{"compound": "reconstructed F-terminated a-HfO2 surface", "system": "recoil ejection of HfF from the surface, HfF launched outward along the surface normal with 17.19 eV, all its atoms at one velocity, 2 Hf-O and 3 Hf-F surface bonds, Hf 1.90 Å below the highest atom, 1.19 nm² cell at 0 K, single run, the outgoing fragment being the kicked atoms with any ligands still hanging on, minus any that broke away", "method": "r²SCAN molecular dynamics", "remark": "a learned potential made the glass", "m_sph of the departing fragment at t = 14.19 fs [Bohr magnetons]": 0.00, "m_sph of the departing fragment at t = 26.34 fs [Bohr magnetons]": 0.00, "m_sph of the departing fragment at t = 42.59 fs [Bohr magnetons]": 0.00, "m_sph of the departing fragment at t = 65.9 fs [Bohr magnetons]": 0.00, "m_sph of the departing fragment at t = 94.03 fs [Bohr magnetons]": 0.00, "m_sph of the departing fragment at t = 129.9 fs [Bohr magnetons]": 0.00}
{"compound": "monolayer of MoS2, then modified (S replaced by 2 O: 5.7 per nm²)", "system": "recoil ejection of SO2 from the surface, simulated at 0 K in a 1.40 nm² cell, one trajectory: SO2 (2 S-O bonds to the surface, S 0.71 Å below the highest atom) kicked as a whole along the outward normal with 1.678 eV, the departing fragment being the kicked atoms plus any ligands held on them, less any that have broken away", "method": "r²SCAN molecular dynamics", "remark": "may be off, as the trajectory didn't conserve energy well", "m_sph of the departing fragment at t = 35.04 fs [Bohr magnetons]": 0.00, "m_sph of the departing fragment at t = 248.04 fs [Bohr magnetons]": 0.00, "m_sph of the departing fragment at t = 305.03 fs [Bohr magnetons]": 0.00, "m_sph of the departing fragment at t = 368.03 fs [Bohr magnetons]": 0.00, "m_sph of the departing fragment at t = 437.03 fs [Bohr magnetons]": 0.00, "m_sph of the departing fragment at t = 512.03 fs [Bohr magnetons]": 0.00}
{"compound": "initially bare Al(110), then modified (added Cl: 6.7 per nm²)", "system": "recoil ejection of Al from the surface, kick along the outward normal to the Al atom, which has 7 Al-Al and 2 Al-Cl bonds to the surface and lies 2.08 Å below the highest atom, 0.90 nm² cell at 0 K, one trajectory after a recoil of 8.192 eV, the departing fragment being the kicked atoms with any ligands that hung on them, less any that have broken away", "method": "r²SCAN molecular dynamics", "m_sph of the departing fragment at t = 7.15 fs [Bohr magnetons]": 0.00, "m_sph of the departing fragment at t = 15.41 fs [Bohr magnetons]": 0.00, "m_sph of the departing fragment at t = 28.81 fs [Bohr magnetons]": 0.00, "m_sph of the departing fragment at t = 56.86 fs [Bohr magnetons]": 0.00, "m_sph of the departing fragment at t = 92.4 fs [Bohr magnetons]": 0.00, "m_sph of the departing fragment at t = 119.67 fs [Bohr magnetons]": 0.00}
{"compound": "α-quartz SiO2(0001), geminal silanol density 9.7 nm⁻², OH-to-F conversion 6.3 nm⁻²", "system": "recoil ejection of SiF2 from the surface, simulated at 0 K in a 1.44 nm² cell, one trajectory: SiF2 (2 Si-O bonds to the surface, Si 1.28 Å below the highest atom) kicked as a whole along the outward normal with 17.77 eV, the departing fragment being the kicked atoms plus any ligands held on them, less any that have broken away", "method": "r²SCAN molecular dynamics", "remark": "may be off, as the trajectory didn't conserve energy well", "m_sph of the departing fragment at t = 278.23 fs [Bohr magnetons]": 0.00, "m_sph of the departing fragment at t = 344.23 fs [Bohr magnetons]": 0.00}
{"compound": "initially clean Mo(110) with 3.6 H atoms added per nm²", "system": "recoil ejection of MoH from the surface, recoil of 8.011 eV along the outward normal given to the entire MoH group with the ligands it shares with neighbours, 10 Mo–Mo and 2 H–Mo bonds to the surface, Mo 1.07 Å beneath the top atom, cell area 0.84 nm², 0 K, one trajectory, leaving fragment counted as the kicked atoms and ligands that stayed on, excluding any that detached", "method": "r²SCAN molecular dynamics", "m_sph of the departing fragment at t = 13.99 fs [Bohr magnetons]": 0.00, "m_sph of the departing fragment at t = 27.19 fs [Bohr magnetons]": 2.17, "m_sph of the departing fragment at t = 42.59 fs [Bohr magnetons]": 3.08, "m_sph of the departing fragment at t = 62.39 fs [Bohr magnetons]": 3.76, "m_sph of the departing fragment at t = 82.19 fs [Bohr magnetons]": 4.13, "m_sph of the departing fragment at t = 108.59 fs [Bohr magnetons]": 4.33}
{"compound": "fluorinated bixbyite In2O3(111), with 10.1 F per nm²", "system": "recoil ejection of InF from the surface, outward-normal kick to the whole InF group incl. shared ligands, 2 In-O, 3 In-F and 1 F-In bonds to the surface, In 1.32 Å below the highest atom, 1.78 nm² cell, 0 K, one trajectory, 11.77 eV recoil, departing fragment = kicked atoms plus ligands that stayed on them, minus any that broke away", "method": "r²SCAN molecular dynamics", "m_sph of the departing fragment at t = 14.14 fs [Bohr magnetons]": 0.00, "m_sph of the departing fragment at t = 26.03 fs [Bohr magnetons]": 0.00, "m_sph of the departing fragment at t = 41.62 fs [Bohr magnetons]": 0.00, "m_sph of the departing fragment at t = 57.14 fs [Bohr magnetons]": 0.00, "m_sph of the departing fragment at t = 75.17 fs [Bohr magnetons]": 0.00, "m_sph of the departing fragment at t = 95.58 fs [Bohr magnetons]": 0.00}